First-principles data

Crystal & Case & Method & Remark & Result \\
\hline
the reaction CNH2* → NH2* + C* on Al-terminated RuAl(100) & - & RPBE//rev-vdW-DF2 & not checked against measurements & reaction energy (each species adsorbed separately) -0.93 eV \\
CH2CHC(O)CHCC(a) → CHCHC(O)CHCC(a) + H(a) on the Rh(211) facet & - & optB88-vdW//rev-vdW-DF2 & not checked against measurements & reaction energy (each species adsorbed separately) 0.13 eV \\
clean TiN(100) & reaction W(CO)6 → W(CO)5* + CO* at a full inhibitor layer of butanethiol (bound by BuSH → C4H9S* + ½ H2; 5.6 per nm²), less one molecule per cell,, 1.78 nm² cell & optB88-vdW//r2SCAN+rVV10 & not checked against measurements; other bonds change too; the reference layer relaxed to a lower form & reaction energy (from the separated reactants to the adsorbed products) 1.00 eV \\
surface step NH$_3$* + O* → NH$_2$* + OH* on the (111) face of molybdenum & - & rev-vdW-DF2 & not checked against measurements & reaction energy (each species adsorbed separately) -0.07 eV \\
splitting of surface-bound Ta(CH$_3$)$_3$(NH$_3$)Cl$_2$ into surface-bound Ta(CH$_3$)$_2$(NH$_3$)Cl$_2$ and CH$_3$ on the nitrogen-terminated (10$\bar{1}$1) face of the epsilon phase of TaN & - & r2SCAN+rVV10//rev-vdW-DF2 & this method puts whole depositions too far uphill & reaction energy (each species adsorbed separately) -1.43 eV \\
ring cleavage of surface-bound cyclo[C(C)CCCCHCH] to give the open-chain species CC(C)CHCHCC* on Ru(10$\bar{1}$5) & - & RPBE//rev-vdW-DF2 & not checked against measurements & reaction energy (each species adsorbed separately) -0.85 eV \\
MoNI(ad) → MoN(ad) + I(ad) on β-Mo$_2$N(001) (Mo/N-terminated) & - & rev-vdW-DF2 & this method puts whole depositions too far uphill & reaction energy (each species adsorbed separately) 0.11 eV \\
pristine Cu(111) & reaction BuSH → SH* + C4H9* (BuSH = butanethiol), 0.88 nm² cell & RPBE//r2SCAN+rVV10 & not checked against measurements & reaction energy (from the separated reactants to the adsorbed products, with the surface annealed) 0.67 eV \\
reaction H$_2$O* + Cl* → HCl* + OH* on Al-terminated γ-TiAl(110) & - & RPBE//rev-vdW-DF2 & not checked against measurements & reaction energy (each species adsorbed separately) 0.41 eV \\
amorphous SiO2 with 4.1 OH per nm² & reaction O-H* + O-BCl2* → (O)2BCl* + HCl (later ligand exchange; following O-H* + BCl3 → O-BCl2* + HCl; the grafted B is bonded to one O and one OH of the surface), 1.45 nm² cell & HSE06-D3(BJ)//r2SCAN+rVV10 & not checked against measurements; one patch of a glass that a learned potential made & reaction energy (to the separated products) -0.03 eV; reaction energy (to the adsorbed products, before desorption) -0.29 eV; desorption energy of the gaseous product 0.26 eV \\
surface step CH$_2$* + O* → CH* + OH* on the (211) face of iridium & - & rev-vdW-DF2 & not checked against measurements & reaction energy (each species adsorbed separately) -0.11 eV \\
amorphous HfO$_2$ with 6.7 OH per 100 Å² of surface & reaction O-[C6H11]* + MoCl5 → O-MoCl4* + [C6H11]Cl at a full inhibitor layer of 3-hexyne (bound by hexyne + H* → C6H11*; 2.5 per nm²), 1.19 nm² cell & rev-vdW-DF2//r2SCAN+rVV10 & not checked against measurements; one patch of a glass that a learned potential made; the separated products may be too high & reaction energy (from the separated reactants to the separated products) -0.43 eV \\